First-principles data

When Si$_{Al}$ in Mg-Pt-Al compound MgPt$_9$Al$_2$ in P4/mmm, #123 (sublattice concentration 1/8) is calculated with r2SCAN+SOC, the density of states within about 0.4 eV of the Fermi energy is 0.611 states/eV per atom. When Nb4VRu in Cmmm is calculated with DFT (PBEsol), the density of states within about 0.4 eV of the Fermi energy is 0.853 states/eV per atom and the excess enthalpy over a mechanical mixture of Cmmm Nb$_5$Ru and Cmmm V$_5$Ru is 40.32 meV atom⁻¹.